| Crystal | Space group | Method | Calculated Eg^SOC [eV] |
|---|---|---|---|
| PtIn16Sn15O56 | R-3m | DFT-HSE06 | 1.98 |